Calculated properties

r2SCAN+rVV10 and r2SCAN gives Zn2TeSe in Cm, no. 8 a dominant Raman mode frequency of 143 cm⁻¹, a percentage share of the strongest Raman line in the spectrum's area of 15, a Raman efficiency (strongest line) of 55 ×10⁻⁹ per cm per sr, a combined scattering efficiency of all Raman-active modes of 370 ×10⁻⁹ per cm per sr and an orientationally averaged clamped-ion permittivity of 7.19.

r2SCAN predicts that BeZn3O4 in Pmn21, no. 31 has a dominant Raman mode frequency of 614 cm⁻¹, a percentage share of the strongest Raman line in the spectrum's area of 31, a Raman efficiency (strongest line) of 39 ×10⁻⁹ per cm per sr, a combined scattering efficiency of all Raman-active modes of 130 ×10⁻⁹ per cm per sr and an orientationally averaged clamped-ion permittivity of 3.83.

r2SCAN+rVV10 and r2SCAN predicts that As2SeS2 in P21/c, no. 14 has a dominant Raman mode frequency of 74 cm⁻¹, a percentage share of the strongest Raman line in the spectrum's area of 17, a Raman efficiency (strongest line) of 6200 ×10⁻⁹ per cm per sr, a combined scattering efficiency of all Raman-active modes of 36000 ×10⁻⁹ per cm per sr and an orientationally averaged clamped-ion permittivity of 8.29.

r2SCAN gives RbVO6S in P212121, no. 19 a dominant Raman mode frequency of 209 cm⁻¹, a percentage share of the strongest Raman line in the spectrum's area of 24, a Raman efficiency (strongest line) of 1100 ×10⁻⁹ per cm per sr, a combined scattering efficiency of all Raman-active modes of 4400 ×10⁻⁹ per cm per sr and an orientationally averaged clamped-ion permittivity of 3.11.